crystal	case	method	internuclear separation R(Sb–Si) [Å]
gaseous Sb(SiMe3)⁻	doublet, anion of: (trimethylsilyl)antimony	ωB97X-D3(BJ)	2.486